Calculations on c-[C(CHCH$_2$)CHCHCHCHCH]* + O* → c-[C(CHCH)CHCHCHCHCH]* + OH* on Mo(110) with rev-vdW-DF2 yield a C-H bond length in the transition state (breaking bond) of 1.57 Å, a H–O distance in the transition state, forming bond of 1.22 Å, an absolute value of the transition-state imaginary frequency, frozen slab of 1395 cm⁻¹, a net QTAIM charge on the adsorbate in the transition state of -2.30 e and an E$_{ZPE}$(TS) − E$_{ZPE}$(IS) of -0.13 eV.
With rev-vdW-DF2, we obtain for the surface step CH3CH2C(O)CHCCHC* + O* → CH3CHC(O)CHCCHC* + OH* on the (0001) face of ruthenium (remark: the barrier may be too low, as DFT didn't follow the whole path) a C-H bond length in the transition state (breaking bond) of 1.61 Å, a H–O distance in the transition state, forming bond of 1.09 Å, an absolute value of the transition-state imaginary frequency, frozen slab of 326 cm⁻¹, a net QTAIM charge on the adsorbate in the transition state of -1.88 e and an E$_{ZPE}$(TS) − E$_{ZPE}$(IS) of -0.12 eV.